Simulation summary

Fe13Ge3 (iron germanide) (No. 221), (111) slab, terminated by Fe (out of 4 Fe) over 3 Fe (out of 4 Fe) and 4 Fe by r²SCAN -> work function φ 4.07 eV
CdAg2SiTe4 (No. 121), neutral silver vacancy (VAg), Ag-rich chemical potentials by r²SCAN+rVV10 -> unrelaxed formation energy E_f 0.71 eV
T2-MgAl2C2 (P-3m1), Li on Mg's site, in the growth that favours it most by r²SCAN with HSE06 band edges -> ΔH_f (E_F = E_VBM + E_g/2) 0.29 eV
KNb3O8 (potassium triniobate) (No. 63), potassium self-interstitial (K_i) by r²SCAN with HSE06 band edges (remark: further charges may be stable) -> number of unpaired spins in charge state +1 0.00, number of unpaired spins in charge state 0 1
Ga2AlN3 (Imm2) by r²SCAN with HSE06 band edges -> Fermi-level limit for hole doping measured upward from the top of the valence band 0.23 eV, n-type doping limit below the CBM -0.95 eV
G-phase Ni16V6Si7, (100) slab, terminated by half a layer of Si over V by r²SCAN -> azimuthally averaged tensile surface stress 1.9 N/m
cubic BAs (F-43m), B vacancy by r²SCAN with HSE06 band edges (remark: further charges may be stable) -> number of unpaired spins in charge state 0 1, number of unpaired spins in charge state -1 0.00, number of unpaired spins in charge state -2 1
Nd5Ga3 (I4/mcm), (110) surface, ending in Ga over Nd4Ga2 by r²SCAN -> work function φ 3.64 eV
tetradymite (Bi2Te2S) (R-3m), F on Te's site by HSE06 (remark: further charges may be stable) -> donor level (+1/0) above E_v 0.78 eV, donor level (+1/0) below E_c 0.00 eV
Ca4PNSe (No. 63), (001) slab, terminated by half a layer of Ca over Ca2PNSe, from the bulk band edges by HSE06 -> EA 0.61 eV
Fe-Pt compound Fe2Pt3 (No. 43), (010) slab, terminated by Pt over Fe by r²SCAN -> azimuthally averaged tensile surface stress 2.5 N/m
NaCuF3 (sodium copper trifluoride) (No. 14), (001) slab, terminated by Na over F by r²SCAN -> μ_loc (topmost Cu atoms) 0.72 Bohr magnetons
wurtzite beryllium selenide, copper-for-beryllium substitution (CuBe) by r²SCAN with HSE06 band edges (remark: further charges may be stable) -> number of unpaired spins in charge state 0 1, number of unpaired spins in charge state -1 0.00
B2 barium telluride, (110) slab, terminated by BaTe over BaTe by r²SCAN+rVV10 -> surface energy 0.52 J m⁻²
AcCl3 (actinium chloride) (No. 176), lithium interstitial defect (Li_i) by r²SCAN+rVV10 with HSE06 band edges (remark: further charges may be stable) -> number of unpaired spins in charge state +1 0.00, number of unpaired spins in charge state 0 1
RbF, neutral F vacancy, rock-salt, charge 0, unpaired electrons: 1 by r²SCAN (remark: not checked against measurements) -> defect formation energy (reference: ½ F2, isolated molecule) 6.39 eV
Ba3Cu3Sc4O12 (barium copper scandium oxide) (No. 140), (100) slab, terminated by 2 O over Ba and, on the other side, terminated by 2 O over Cu by r²SCAN -> mean surface excess energy per unit area 1.32 J m⁻², energy of occupied surface states above the valence band maximum 0.35 eV, surface LUMO depth below the bulk conduction band minimum 0.36 eV, mean surface stress (f_xx + f_yy)/2 (tension positive) 1.6 N/m
ordered GeSe0.875S0.125 (No. 2) by r²SCAN+rVV10 with HSE06 band edges -> Fermi-level limit for hole doping measured upward from the top of the valence band -0.29 eV, n-type doping limit below the CBM 0.53 eV
(LuxGd1−x)2O3 (x = 0.625) (No. 206), randomly mixed alloy by r²SCAN -> E_f -3.80 eV atom⁻¹
Y2CuO4 (Cmce), (111) surface, ending in 2 O over 2 Y, from the bulk band edges by r²SCAN -> ionization energy 5.04 eV
cubic indium oxide, molybdenum-hafnium pair (MoIn–HfIn) by HSE06 (remark: Hf_In–Mo_In(+4) may not be converged) -> binding energy of the complex for Fermi level at the host's own trapped hole's level (isolated defects minus complex) -0.93 eV, binding energy of the complex for E_F at midgap (isolated defects minus complex) -0.93 eV
orthorhombic dicalcium silicide, nickel-for-calcium substitution (NiCa), 4c lattice site at (0.15, 0.25, 0.58) in reduced coordinates by r²SCAN with HSE06 band edges -> luminescence band width at 300 K for capture of an electron by the defect with charge 0 0.22 eV
SrSc2O4 (Pnma) by r²SCAN -> volume per atom 12.5 Å³/atom
LaNiO2(O2) (P-1), (011) surface, ending in half a plane of O over O and LaNi, from the bulk band edges by r²SCAN+U -> EA 4.59 eV